Calculated properties

DFT-LDA predicts that orthorhombic PtNO2F6 in Cmmm (at p = 6 GPa) (remark: doubtful: the run may have ended in a false, metastable or unconverged electronic or spin state) has a volume of 10.2 Å³ per atom.
MACE-MPA-0 (machine-learned potential) predicts that Mg6Hf2ZrIn3 in C2/m has a volume of 21.5 Å³ per atom.
HSE06 hybrid DFT predicts that Al3InSe4 in Pm-3m (-0.8% uniaxial strain along [110]) has a volume of 21.4 Å³ per atom.
PBEsol+D3(BJ) predicts that monoclinic SnCsFBr2 in P2_1/m has a volume of 28.7 Å³ per atom.